CaRuO₄F [C2/m, no. 12] by PBEsol+SOC => density of states within about 0.4 eV of the Fermi level 0.496 states/eV per atom, largest spin moment on one atom 0.493 μB, largest orbital moment on one atom, in size 0.026 μB
EuGe2-type calcium disilicide [P-3m1, no. 164] by DFT (PBEsol) => density of states within about 0.4 eV of the Fermi level 0.214 states/eV per atom, shear modulus (Hill average) 35.35 GPa, Young's modulus (Hill average) 89.44 GPa, elastic constant C11 144.6 GPa, elastic constant C12 59.71 GPa, elastic constant C13 35.94 GPa
NbW [Imma, no. 74] by vdW-DF3-opt2 => density of states within about 0.4 eV of the Fermi level 0.707 states/eV per atom
MnCo₃B₂ [Fmm2, no. 42] by DFT (r2SCAN) => density of states within about 0.4 eV of the Fermi level 0.556 states/eV per atom, spin polarisation near the Fermi level -22.24 %, highest zone-centre vibration of the computed cell 587.8 cm⁻¹, largest spin moment on one atom 2.919 μB
Ir4Pt2NiRhAl4 [I4mm] by hybrid DFT (HSE06) => density of states within about 0.4 eV of the Fermi level 0.538 states/eV per atom, shear modulus (Hill average) 96.15 GPa, Young's modulus (Hill average) 255.0 GPa, energy of mixing from Ir2PtNiAl2 and Ir2PtRhAl2 in the P4mm structure 24.12 meV/atom, Poisson's ratio (Hill average) 0.326, longitudinal speed of sound in a polycrystal 5.051 km/s
FeRh₃Al₂ [P4/mmm, no. 123] by DFT (r2SCAN) => density of states within about 0.4 eV of the Fermi level 0.395 states/eV per atom, spin polarisation near the Fermi level -46.90 %, largest spin moment on one atom 3.451 μB
Nb₃Te₄ [P6₃/m, no. 176] by DFT (r2SCAN) => density of states within about 0.4 eV of the Fermi level 0.417 states/eV per atom
Al6GaN3As4 [R3m] by DFT (r2SCAN) => density of states within about 0.4 eV of the Fermi level 0.055 states/eV per atom
Ba₄PtP [P2/m, no. 10] by WC => density of states within about 0.4 eV of the Fermi level 0.740 states/eV per atom
Sc6Si2Te3Se [C2] by DFT (r2SCAN) => density of states within about 0.4 eV of the Fermi level 0.393 states/eV per atom, highest zone-centre vibration of the computed cell 351.0 cm⁻¹, energy of mixing from Sc3SiSe2 and Sc3SiTe2 in the Immm structure 12.45 meV/atom
LaYNb₄Ru₆ [I4/mmm, no. 139] by r2SCAN+SOC => density of states within about 0.4 eV of the Fermi level 0.641 states/eV per atom
Zr₄FeNi [I422, no. 97] by AM05 => density of states within about 0.4 eV of the Fermi level 1.161 states/eV per atom
NiGaGe [P4/nmm] by DFT-LDA => density of states within about 0.4 eV of the Fermi level 0.393 states/eV per atom
V₅Zn [Cmmm, no. 65] by LDA+SOC => density of states within about 0.4 eV of the Fermi level 1.152 states/eV per atom
Hf2ZnN [C2/m] by DFT (r2SCAN) => density of states within about 0.4 eV of the Fermi level 0.358 states/eV per atom
V2MnIr3 [P4/mmm] by HISS => density of states within about 0.4 eV of the Fermi level 0.348 states/eV per atom, spin polarisation near the Fermi level 93.58 %, largest spin moment on one atom 4.310 μB